First-principles data

NiCuAl3 intermetallic (space group P3m1), at 10 GPa by DFT (PBE) => electronic density of states near the Fermi level (within about 0.2 eV) 0.190 states/eV per atom
cubic KBH4 (space group F-43m) by DFT (PBE) => static εr 5.3
B2 CoAl (space group Pm-3m) by DFT (PBEsol) => heat of formation -0.63 eV atom⁻¹; vs expt.: formation enthalpy = -26.4 kcal/mol, or -0.572 eV/atom (CsCl type)
B2 ScRu by DFT (PBE) => electronic density of states near the Fermi level (within about 0.2 eV) 0.914 states/eV per atom, mean Fermi speed 5.245 10⁵ m/s, Voigt–Reuss–Hill shear modulus 53.64 GPa, polycrystalline Young's modulus (Hill) 143.2 GPa, second-order elastic constant C11 240.4 GPa, second-order elastic constant C12 96.42 GPa; vs expt.: Young's modulus = 155 GPa (B2)
KLaHfZrO6 (space group F-43m) by DFT (PBEsol) => cell volume per atom 13.9 Å3/atom
magnesium zinc oxide (MgZnO2) (space group P3m1), P3m1 order with 12% unlike pairs by PET-OMAD-S (machine-learned potential) => cell volume per atom 11.9 Å3/atom
barium calcium zirconium oxide (BaCaZr2O6) (space group P4/mmm) by PET-OMat-S+D3(BJ) (machine-learned potential) => bulk elastic modulus 157 GPa
barium zirconium lead oxide (Ba2ZrPbO6) (space group Fm-3m) by DFT (PBEsol) => heat of formation -2.56 eV atom⁻¹
PbSnSSe (space group Pm), -3% biaxial strain in the (001) plane, other dimensions held by B3PW91 => calculated bandgap energy 1.19 eV
Al3P2As (space group P3m1), +1% uniaxial strain along [0001], other dimensions held by HSE06@PBE => calculated bandgap energy 2.01 eV
niobium molybdenum telluride (NbMoTe4) (space group P-6m2), +1.2% biaxial strain in the (0001) plane by rev-vdW-DF2 => out-of-plane strain ε⊥ for the (0001) orientation -0.713 %
η2-AlCu (space group C2/m), +2.4% biaxial strain in the (100) plane by EAM (force field) => E_strain 9.850 meV/atom, average in-plane normal stress (+ tensile, − compressive) 4.483 GPa